Calculated properties

Formula  Space group  Case  Functional  Remark  Result  experimental value
Ba2CuScO4  P4/mmm  -  HSE06  -  calculated min. direct gap 3.54 eV; calculated fundamental gap including spin–orbit effects 3.41 eV  -
Mg16Sn15SiO48  R3  -  r2SCANh  -  mass density 5.58 g/cm³; E_compound − E_competing phases 31 meV/atom  -
V2ReC  P63/mmc  -  r2SCAN  -  formation energy -0.40 eV per atom  -
CuTiF6 (copper(II) hexafluorotitanate)  P-1  -  r2SCAN+rVV10  -  elongation of the equilibrium crystal shape 1.113; flatness of the equilibrium crystal habit 1.07; area fraction of the dominant facet family in the Wulff shape 32 %; mean surface energy of the equilibrium morphology 0.36 J m⁻²; energy of formation for a particle 5 nanometres in size -2.962 eV per atom; sphericity (Wulff construction) 0.85  -
Sr4Cu2O7  C2/m  -  r2SCAN  -  bulk modulus B0 78 GPa  -
honeycomb sodium iridate(001) surface  -  -  r2SCAN  -  E_vac − EF 2.00 eV  -
Ca3Pd2Ga9(011) surface  Immm  -  r2SCAN  -  surface formation energy 0.98 J m⁻²  -
ZrAsS  Immm  -  r2SCAN+rVV10  -  bulk modulus B0 111 GPa  -
GdMg  P4/mmm  -  r2SCAN  -  mass density 5.33 g/cm³; E_compound − E_competing phases -6 meV/atom; cohesive energy per atom 2.96 eV per atom; total DOS at the Fermi energy 0.72 per eV per atom  GdMg (CsCl type, Pm-3m): density = 5.442 g/cm³ (powder, 302 K, X-ray diffraction)
ordered In0.25Al0.75As  P-43m  -  G₀W₀@r2SCAN  -  calculated difference between the direct and fundamental G0W0 band gaps without excitonic effects 0.00 eV  -
K2Ge2O5 (potassium digermanate)  C2/c  ion: H, by: interstitial, directions: 3  HSE06 (on a learned potential's structures, which DFT didn't relax again where its forces were small, with any size correction from that potential's own relaxations, and in HSE06's lattice)  here with no correction for the supercell's size  energy barrier for interstitial hydrogen migration in three dimensions with the HSE06 hybrid functional 0.53 eV  -
HfPt6Sn(001) surface  P4/mmm  -  RPBE  -  energy of hydrogen adsorption with the revised Perdew–Burke–Ernzerhof (RPBE) functional -0.44 eV; energy of sulfur adsorption with the revised Perdew–Burke–Ernzerhof (RPBE) functional -1.90 eV; DFT-RPBE ΔΔE_ads(H − S) 1.46 eV  -
Sb4O(NO3)(PO4)3  Cm  -  vdW-DF-cx  -  mass density 4.27 g/cm³; E_compound − E_competing phases 119 meV/atom  -
CrMo17N36  R3m  -  HSE06  -  calculated energy gap 0.98 eV  -
CuCd2GaTe4(102) surface  I-42m  -  r2SCAN+rVV10  -  surface formation energy 0.43 J m⁻²  -
Ca6Sn2NF  Fm-3m  -  HSE06  -  average volume per atom 23.6 A^3/atom  -
FeCoB  Fmmm  -  r2SCAN  -  formation energy -0.21 eV per atom  -
Ga8SbP7  F-43m  -  HSE06  -  calculated fundamental gap including spin–orbit effects 1.44 eV  -
Ba3Hf2O7  I4/mmm  -  r2SCAN+U  -  rigidity modulus 75 GPa; modulus of elasticity 189 GPa  -
V3CAs(130) surface  Cmcm  -  PBEsol  -  E_vac − EF 4.35 eV  -
In2GeS  I-42d  (110) surface  r2SCAN+rVV10  -  electron affinity χ from a semilocal functional 4.70 eV; E_vac − E_VBM (semilocal DFT) 5.10 eV  -
Ba3Sn2  P4/mbm  (110) surface  r2SCAN+rVV10  -  surface formation energy 0.58 J m⁻²  -
CaCo15(CO3)16  R-3  -  r2SCAN+U  -  average volume per atom 9.5 A^3/atom  -
UCoSn  P-62m  -  r2SCAN  -  mass density 11.71 g/cm³; E_compound − E_competing phases -3 meV/atom; cohesive energy per atom 4.69 eV per atom; total DOS at the Fermi energy 0.50 per eV per atom  -
GaAl4Sb5  R3m  -  r2SCAN+rVV10  -  average volume per atom 29.1 A^3/atom  -
MgZn2Te3  Cc  -  the study of doping limits (r2SCAN+rVV10, against HSE06's band edges)  -  n-type Fermi-level pinning position below the conduction band edge 0.50 eV; p-type Fermi-level pinning energy above the valence-band maximum -0.22 eV; min(n-type doping limit below CBM, p-type doping limit above VBM) -0.22 eV  -
YBi15O24  P1  -  r2SCANh  -  average volume per atom 17.6 A^3/atom  -
SnGeNb2(PO4)6  R3  -  r2SCANh  -  average volume per atom 13.4 A^3/atom  -
Ba2VO4(011) surface  P21/c  -  r2SCAN+U+rVV10  -  surface formation energy 0.80 J m⁻²  -
Ba3SrHfO6  R-3c  -  HSE06  -  calculated energy gap 5.03 eV  -
EuO (europium monoxide)  Fm-3m  -  r2SCAN  -  mean surface energy of the equilibrium morphology 0.68 J m⁻²; flatness of the equilibrium crystal habit 1; elongation of the equilibrium crystal shape 1; energy of formation for a particle 5 nanometres in size -2.931 eV per atom  -
MgAg6Zn6(013) surface  Immm  -  r2SCAN  -  E_vac − EF 4.23 eV  -